crystal, symmetry, system, method, remark, result
zincblende SiC, -, "Si-site vacancy (VSi), in its lowest form at each charge", DFT-HSE06, the same atoms are lower as another defect; a charge isn't stable at this strain; not checked against measurements, "ΔE_f at +2% biaxial strain in the (001) plane, lowest-energy defect orientation, q = +1, E_F = E_VBM -70 meV"
diamond cubic Si, Fd-3m, "interstitial Tc, in its lowest form at each charge", DFT-HSE06, a charge isn't stable at this strain, "ΔE_f at +2% biaxial strain in the (001) plane, lowest-energy defect orientation, q = -1, E_F = E_VBM -182 meV"